CuAgAu4Zn2 (No. 166)
functional: r²SCAN
ħω_p (intraband, unscreened): 8.48 eV
lowest principal unscreened plasma frequency: 7.55 eV
plasmonic figure of merit −ε′/ε″ at 633 nm: 6.6
solar absorptance of an opaque sample: 15 %
visible light transmittance of a 10 nm film: 54 %
bandwidth of hyperbolic dispersion: 0.00 eV

MgAu3Al (Pmmm)
functional: r²SCAN
ħω_p (intraband, unscreened): 7.23 eV
lowest principal unscreened plasma frequency: 6.79 eV
energy of the lowest plasmon mode: 14.71 eV
plasmonic figure of merit −ε′/ε″ at 633 nm: 1.3
solar absorptance of an opaque sample: 20 %
visible light transmittance of a 10 nm film: 26 %

AgV2Br6 (No. 162)
functional: r2SCAN+U+rVV10
ħω_p (intraband, unscreened): 0.53 eV
energy of the lowest plasmon mode: 0.51 eV
photon-energy span of the clear window above the plasmon: 0.00 eV
solar absorptance of an opaque sample: 86 %
visible light transmittance of a 10 nm film: 92 %
mean ε2 over 800–2500 nm (interband only, no Drude term): 0.86

NbCu2 (No. 191)
functional: r²SCAN
ħω_p (intraband, unscreened): 4.83 eV
lowest principal unscreened plasma frequency: 2.56 eV
energy of the lowest plasmon mode: 15.64 eV
plasmonic figure of merit −ε′/ε″ at 633 nm: 0.09
solar absorptance of an opaque sample: 37 %
visible light transmittance of a 10 nm film: 10 %